First-principles data

gas-phase dissociation PH2(SMe) → PH(SMe) + H | PBE0-D3(BJ)//ωB97X-D3(BJ) (remark: not checked against measurements) | D_0: 2.99 eV
gas-phase dissociation GeH(NMe2)2 → GeH(NMe2) + NMe2 | ωB97M-V//ωB97X-D3(BJ) (remark: not checked against measurements) | D_0: 1.20 eV
BBr2 + SH dissociation channel of the isolated BBr2(SH) molecule | ωB97M-V//ωB97X-D3(BJ) (remark: not checked against measurements) | D_0: 4.53 eV
the gas-phase dissociation GaMe(OSiMe3) → Ga(OSiMe3) + CH3 | r2SCAN-D4//ωB97X-D3(BJ) (remark: not checked against measurements) | D_0: 0.80 eV
reaction InHCl(g) → InH(g) + Cl(g) | r2SCAN-D4//ωB97X-D3(BJ) (remark: not checked against measurements) | D_0: 2.93 eV
TaCl + OH dissociation channel of the isolated TaCl(OH) molecule | PBE0-D3(BJ)//ωB97X-D3(BJ) (remark: not checked against measurements; includes a large, rough spin-orbit shift; a ground state's spin is unsure) | D_0: 5.71 eV
the gas-phase dissociation CrO2F2 → CrOF2 + O | B2GP-PLYP-D3(BJ)//ωB97X-D3(BJ) (remark: not checked against measurements; the double hybrid and the other functionals disagree; spin-contaminated) | D_0: 6.05 eV
reaction IrFCl2(g) → IrCl2(g) + F(g) | ωB97M-V//ωB97X-D3(BJ) (remark: not checked against measurements) | D_0: 3.12 eV
reaction SiFBr(g) → SiF(g) + Br(g) | B2GP-PLYP-D3(BJ)//ωB97X-D3(BJ) (remark: not checked against measurements) | D_0: 3.87 eV
gas-phase dissociation GaMe3(NH3) → GaMe2(NH3) + CH3 | B2GP-PLYP-D3(BJ)//ωB97X-D3(BJ) (remark: not checked against measurements) | D_0: 3.31 eV
reaction WOCl3(g) → WOCl2(g) + Cl(g) | B2GP-PLYP-D3(BJ)//ωB97X-D3(BJ) (remark: not checked against measurements; a ground state's spin is unsure) | D_0: 3.88 eV
the gas-phase dissociation MoHCl → MoH + Cl | PBE0-D3(BJ)//ωB97X-D3(BJ) (remark: not checked against measurements) | D_0: 3.85 eV
gas-phase dissociation IrCp(CO)(N2) → Ir(CO)(N2) + Cp | ωB97M-V//ωB97X-D3(BJ) (remark: not checked against measurements) | D_0: 3.38 eV
reaction WH5(g) → WH4(g) + H(g) | CCSD(T)//ωB97X-D3(BJ) (remark: not checked against measurements) | D_0: 2.37 eV
gas-phase dissociation BMe3(AsH3) → BMe3 + AsH3 | PBE0-D3(BJ)//ωB97X-D3(BJ) (remark: not checked against measurements) | D_0: 0.06 eV
gas-phase dissociation HfF(NMe2) → HfF + NMe2 | PBE0-D3(BJ)//ωB97X-D3(BJ) (remark: not checked against measurements) | D_0: 3.82 eV
gas-phase dissociation RhCp(cod) → RhCp + cod, cod: 1,5-cyclooctadiene | ωB97M-V//ωB97X-D3(BJ) (remark: not checked against measurements) | D_0: 3.38 eV
gas-phase dissociation InH(OMe)2 → In(OMe)2 + H | B2GP-PLYP-D3(BJ)//ωB97X-D3(BJ) (remark: not checked against measurements) | D_0: 2.77 eV
gas-phase dissociation IrMeCl → IrCl + CH3 | CCSD(T)//ωB97X-D3(BJ) (remark: not checked against measurements; a ground state's spin is unsure) | D_0: 2.68 eV
gas-phase dissociation Si(OMe)3(OtBu) → Si(OMe)2(OtBu) + OCH3 | B2GP-PLYP-D3(BJ)//ωB97X-D3(BJ) (remark: not checked against measurements) | D_0: 5.33 eV
reaction TiCl3(OAc)(g) → TiCl2(OAc)(g) + Cl(g) | PBE0-D3(BJ)//ωB97X-D3(BJ) (remark: not checked against measurements) | D_0: 3.22 eV
gas-phase dissociation MgCl(OiPr) → Mg(OiPr) + Cl | B2GP-PLYP-D3(BJ)//ωB97X-D3(BJ) (remark: not checked against measurements) | D_0: 4.71 eV
gas-phase dissociation MoO2MeCl → MoO2Me + Cl | B2GP-PLYP-D3(BJ)//ωB97X-D3(BJ) (remark: not checked against measurements) | D_0: 4.65 eV
reaction InClBr(g) → InCl(g) + Br(g) | PBE0-D3(BJ)//ωB97X-D3(BJ) (remark: not checked against measurements) | D_0: 1.48 eV
reaction CoHF(g) → CoH(g) + F(g) | ωB97M-V//ωB97X-D3(BJ) (remark: not checked against measurements) | D_0: 4.91 eV
HfCl4 + C2H4 dissociation channel of the isolated HfCl4(C2H4) molecule | B2GP-PLYP-D3(BJ)//ωB97X-D3(BJ) (remark: not checked against measurements) | D_0: 0.23 eV
WCl + NH2 dissociation channel of the isolated WCl(NH2) molecule | CCSD(T)//ωB97X-D3(BJ) (remark: not checked against measurements; a ground state's spin is unsure) | D_0: 4.18 eV
reaction CoClBr(g) → CoBr(g) + Cl(g) | CCSD(T)//ωB97X-D3(BJ) (remark: not checked against measurements) | D_0: 4.28 eV
gas-phase monomerization of [TaCl5]2 | ωB97M-V//ωB97X-D3(BJ) (remark: not checked against measurements) | D_0: 0.76 eV
the gas-phase dissociation [LiI]2 → LiI + LiI | r2SCAN-D4//ωB97X-D3(BJ) (remark: not checked against measurements) | D_0: 1.86 eV
gas-phase dissociation Mo(NtBu)2Me → Mo(NtBu)Me + NtBu | ωB97M-V//ωB97X-D3(BJ) (remark: not checked against measurements; the double hybrid and the other functionals disagree) | D_0: 4.65 eV
gas-phase dissociation SnMe2(NH2) → SnMe2 + NH2 | PBE0-D3(BJ)//ωB97X-D3(BJ) (remark: not checked against measurements) | D_0: 2.12 eV